{"formula": "amorphous ternary oxide containing indium and gallium in a mole ratio of 2 to 1", "case": "O atom (of a hydroxyl; neighbours Ga at 1.93 Å (which has 5 O), In at 2.21 Å (6 O), Ga at 2.34 Å (5 O); H at 0.983 Å; 0.98 Å from the defect) at interstitial H (charge +1; as a hydroxyl; nearest metals Ga at 2.4 Å, In at 2.6 Å, Ga at 2.8 Å, Ga at 2.9 Å and In at 3.0 Å), broadening = 1 eV, energy calibrated to expt. ZnO peak", "xc": "r2SCAN with half a core hole", "remark": "not checked against measurements; a learned potential made the glass", "O K-edge σ_abs at peak 1 of 2 [Mb]": 0.83, "σ_abs at O K-edge peak 2 of 2 [Mb]": 1.58}
{"formula": "amorphous ternary oxide containing indium and zinc in a mole ratio of 2 to 1", "case": "O atom (of a hydroxyl; neighbours In at 2.11 Å (which has 5 O), In at 2.28 Å (6 O); H at 0.994 Å; 0.99 Å from the defect) at interstitial H (charge +1; as a hydroxyl; nearest metals Zn at 2.5 Å, In at 2.6 Å, In at 2.6 Å, Zn at 2.7 Å and In at 2.8 Å), broadening = 1 eV, energy calibrated to expt. ZnO peak", "xc": "r2SCAN with half a core hole", "remark": "not checked against measurements; a learned potential made the glass", "O K-edge σ_abs at peak 1 of 2 [Mb]": 0.66, "σ_abs at O K-edge peak 2 of 2 [Mb]": 1.81}
{"formula": "low-density a-InGaZnO4 model with ρ = 5.24 g·cm⁻³", "case": "O atom (of a hydroxyl; neighbours In at 2.02 Å (which has 4 O), In at 2.12 Å (5 O); H at 0.996 Å; 1.0 Å from the defect) at interstitial H (charge +1; as a hydroxyl; nearest metals Zn at 2.4 Å, In at 2.5 Å, In at 2.7 Å, In at 2.7 Å and Zn at 3.6 Å), broadening = 1 eV, energy calibrated to expt. ZnO peak", "xc": "r2SCAN with a full core hole", "remark": "not checked against measurements; a learned potential made the glass", "O K-edge σ_abs at peak 1 of 2 [Mb]": 0.62, "σ_abs at O K-edge peak 2 of 2 [Mb]": 1.41}